FeZn6 in Fm-3m, spins ferromagnetic by DFT (r2SCAN) => net spin moment 0.21 μB/atom